First-principles data

ZrGeO4 (I41/a), B substituting for Ge, 1 in 8 by r²SCAN → lattice constant a 4.837 Å, lattice constant c 10.58 Å, mean distance from the doped site to its 4 nearest neighbours 1.524 Å, change in volume per atom -1.590 %
Rh4CuAl5 (P4/mmm, #123) by r²SCAN → lattice constant a 2.964 Å, lattice constant c 14.97 Å
MgGeSn2O6 (R3), Bi substituting for Sn (site 1 of 2), 1 in 8 by r²SCAN → lattice constant a 5.471 Å, lattice constant c 14.44 Å, mean distance from the doped site to its 6 nearest neighbours 2.366 Å, change in volume per atom 1.787 %
fergusonite-type YVO4, point defect Nb_Y, on 1 of 4 sublattice sites by r²SCAN → lattice constant a 7.000 Å, lattice constant b 11.00 Å, lattice constant c 4.956 Å, mean distance from the doped site to its 8 nearest neighbours 2.151 Å, change in volume per atom -4.215 %